Calculated properties

SrCaPt4Sb4 (P4mm), +4.5% biaxial strain in the (001) plane; r2SCAN meta-GGA; a-axis lattice constant: 4.891 Å; unit cell dimension c: 9.942 Å; density ρ: 9.738 g/cm3; mean nearest-neighbour (NN) spacing: 2.818 Å; distance from antimony to the closest atom in its first coordination shell: 2.612 Å; maximum first-shell Sb–neighbour separation r_max: 2.735 Å
C4H6AuF6N2P (Pa-3, No. 205), +2% [110] uniaxial strain, lateral dimensions fixed; HSE06+D3(BJ) (remark: doubtful: the cells may differ in a second way, such as a distortion that only some of them made, so their differences needn't come from the stated change); computed energy gap: 5.91 eV
TiCr2AlC2 (P63/mmc, No. 194); AM05; electronic density of states near the Fermi level (within about 0.4 eV): 0.719 states/eV per atom; electron spin polarization in an energy window around E_F: 21.20 %; maximum site-projected spin moment: 0.967 Bohr magnetons
PdS (P63/mmc, No. 194); rVV10 (remark: doubtful); mean Fermi velocity ⟨v_F⟩: 3.437 10⁵ m/s
WCl3Br (C2/m, No. 12), pressure: 2 GPa; PBE0; computed energy gap: 1.65 eV
LuGa2Al2 (I4/mmm); HSE06 hybrid DFT; electronic density of states near the Fermi level (within about 0.2 eV): 0.286 states/eV per atom
C8H7BrO2 (P-1, No. 2), pressure: 2 GPa; rVV10 (remark: doubtful: the cell isn't fully relaxed); m_e*: 5.72 mₑ
LaPtPb2Si (I4mm, No. 107), +2.4% [110] uniaxial strain, lateral dimensions fixed; PET-OMAD-S (machine-learned potential); strain energy: 4.489 meV/atom; uniaxial stress (+ tensile, − compressive): 2.332 GPa
AlSiO3 (P-31m, No. 162), +1% (0001) biaxial strain; DFT (PBEsol) (remark: doubtful: two programs disagree under PBEsol); m_e*: 1.02 mₑ
HfZr5C6 (P6/mmm, No. 191); DFT (PBEsol); computed energy gap: 0.00 eV
Cs2CeI6 (P-3m1, No. 164); SevenNet-0 (machine-learned potential); elastic stiffness c11: 15.74 GPa; elastic stiffness c12: 7.68 GPa; elastic stiffness c13: 5.42 GPa; elastic stiffness c33: 11.42 GPa; elastic stiffness c44: 0.29 GPa
CuAuAl2S4 (I-4), at 2 GPa; evGW0@r2SCAN; computed energy gap: 2.41 eV
IrSi2 (Fm-3m, No. 225); DFT-LDA; elastic stiffness c44: 33.76 GPa; Voigt-Reuss-Hill Poisson ratio ν_VRH: 0.439; polycrystalline longitudinal elastic wave velocity v_l: 4.969 km/s; isotropic aggregate V_S: 1.643 km/s; Debye temperature (elastic): 225.4 K
C14H12N2O4 (P-1, No. 2), -0.8% (001) biaxial strain; r2SCAN+D3(BJ); hole effective mass (harmonic mean over directions): 3.580 mₑ; strain energy: 0.009 meV/atom; mean in-plane normal stress in the tension-positive convention: -0.089 GPa
RhIn3 (P42/mnm, No. 136), +0.75% (110) biaxial strain; PET-OMat-S (machine-learned potential); V/N: 23.2 A^3/atom
D022 TaAl3 (I4/mmm); HSE06 hybrid DFT; computed energy gap: 0.00 eV [experiment: band gap 0 eV (metallic, no gap)]